Calculated properties

Al$_{7}$BN$_{8}$ in Cm, No. 8, C-for-Al substitution, ordered alloy, Wyckoff position 4b, coordinated by 4 N at an average distance of 1.90 Å by r²SCAN -> Bader charge of the C atom (defect charge -3) -0.58 e
Dy$_{2}$O$_{3}$ in Ia$\bar{3}$, No. 206, C-for-Dy substitution, at the 24d position, 6 × O at ⟨d⟩ = 2.28 Å by r²SCAN -> Bader charge of the C atom (defect charge -3) -0.15 e